Calculated properties

Within PBEsol, the (010) surface plane of TiNbMoCo [Imm2, No. 44] (8.5 Å thick film) is found to have an electronic density of states near the Fermi level (within about 0.2 eV) of 1.147 states/eV per atom.
Mg2Au4CuSn [R-3m, No. 166] was studied in r2SCAN+SOC, where its electronic density of states near the Fermi level (within about 0.2 eV) equals 0.279 states/eV per atom.
Within PBEsol, Mg5Pd4Sn [P4/mmm] is found to have an electronic density of states near the Fermi level (within about 0.2 eV) of 0.333 states/eV per atom.
The (10-10) surface plane of Sc4PtCu2Ga [R-3m, No. 166] (5.3 Å thick film) was studied in PBEsol, where its electronic density of states near the Fermi level (within about 0.2 eV) equals 0.862 states/eV per atom.
Within r2SCAN, the (010) surface plane of CrIr5 [Cmmm, No. 65] (17.0 Å thick film) is found to have an electronic density of states near the Fermi level (within about 0.2 eV) of 0.854 states/eV per atom, a spin polarization ratio near the Fermi energy of 21.28 % and a largest on-site spin moment of 2.262 μ_B.
A (010) slab of Ca2Pt2Cd (roughly 9 Å in thickness, outermost Pt sites occupied by Au) was studied in HSE06 (remark: doubtful), where its electronic density of states near the Fermi level (within about 0.2 eV) equals 0.314 states/eV per atom.
Within PBEsol, the (001) surface of HfMoGe [Pnma] (4.1 Å film) is found to have an electronic density of states near the Fermi level (within about 0.2 eV) of 0.916 states/eV per atom.
Within r2SCAN, the (11-20) surface plane of WRuNiSi3 [R3m, No. 160] (5.8 Å thick film) is found to have an electronic density of states near the Fermi level (within about 0.2 eV) of 0.595 states/eV per atom.
Within r2SCAN+rVV10, NbPdSi [P-62m, No. 189] is found to have an electronic density of states near the Fermi level (within about 0.2 eV) of 0.811 states/eV per atom.
Within r2SCAN, the (110) surface plane of Pd5Ni [P4/mmm, No. 123] (3.8 Å thick film) (remark: doubtful) is found to have an electronic density of states near the Fermi level (within about 0.2 eV) of 1.095 states/eV per atom and a spin polarization ratio near the Fermi energy of -53.26 %.
Within BEEF-vdW, the (100) surface plane of Th2Pd2In [P4/mbm, No. 127] (11.7 Å thick film) is found to have an electronic density of states near the Fermi level (within about 0.2 eV) of 0.920 states/eV per atom.
The (100) surface plane of TlFeSe2 [C2/m, No. 12] (5.1 Å thick film) was studied in r2SCAN, where its electronic density of states near the Fermi level (within about 0.2 eV) equals 0.372 states/eV per atom, its spin polarization ratio near the Fermi energy equals 67.20 % and its largest on-site spin moment equals 2.540 μ_B.
Within PBEsol, the (010) surface plane of Mn2GeO4 (manganese orthogermanate) [Pbam, No. 55] (9.3 Å thick film) (remark: not the ground state) is found to have an electronic density of states near the Fermi level (within about 0.2 eV) of 0.200 states/eV per atom and a spin polarization ratio near the Fermi energy of 63.92 %.
The (11-20) surface plane of CaYTeSe [R3m, No. 160] (6.3 Å thick film) was studied in PBEsol, where its electronic density of states near the Fermi level (within about 0.2 eV) equals 0.535 states/eV per atom.
Within HSE12+SOC, the (110) surface plane of MgYPt2 [P4/mmm, No. 123] (9.8 Å thick film) is found to have an electronic density of states near the Fermi level (within about 0.2 eV) of 0.258 states/eV per atom.
The (110) surface plane of Hf2ZnIn [P4/mmm, No. 123] (8.5 Å thick film) was studied in PBEsol, where its electronic density of states near the Fermi level (within about 0.2 eV) equals 0.934 states/eV per atom.
The (010) surface plane of Pt3Pd2Ga [C2/m, No. 12] (4.2 Å thick film) was studied in PBEsol, where its electronic density of states near the Fermi level (within about 0.2 eV) equals 1.717 states/eV per atom.
Within r2SCAN, the (10-10) surface of Li3PrSb2 [P-3m1] (7.9 Å film) is found to have an electronic density of states near the Fermi level (within about 0.2 eV) of 0.377 states/eV per atom, a spin polarization ratio near the Fermi energy of 83.54 % and a largest on-site spin moment of 2.203 μ_B.
Within optPBE-vdW, a (11-20) slab of NiSnBi (about 8 Å thick, orientation given in the ordered crystal's axes, with lead in place of the outermost tin) (remark: doubtful) is found to have an electronic density of states near the Fermi level (within about 0.2 eV) of 0.555 states/eV per atom.
The (100) surface plane of MgLaCu2Al [I-4m2, No. 119] (6.2 Å thick film) was studied in HSEsol (remark: doubtful), where its electronic density of states near the Fermi level (within about 0.2 eV) equals 0.730 states/eV per atom.
Within HSE06, the (110) surface of MoPt [Pmma] (5.8 Å film) is found to have an electronic density of states near the Fermi level (within about 0.2 eV) of 0.740 states/eV per atom.
The (100) surface plane of Hf5TiN5 [C2/m, No. 12] (9.4 Å thick film) was studied in HSE06, where its electronic density of states near the Fermi level (within about 0.2 eV) equals 0.349 states/eV per atom.
Within HSE06, the (100) surface plane of La2Pd2In [P4/mbm, No. 127] (11.7 Å thick film) is found to have an electronic density of states near the Fermi level (within about 0.2 eV) of 0.531 states/eV per atom.
LaAuAl [Imm2, No. 44] was studied in HSE06, where its electronic density of states near the Fermi level (within about 0.2 eV) equals 0.442 states/eV per atom.